tetragonal MnSe in I-4m2, +2% biaxial strain in the (110) plane by HSE06 => net magnetization 0.0 μB per atom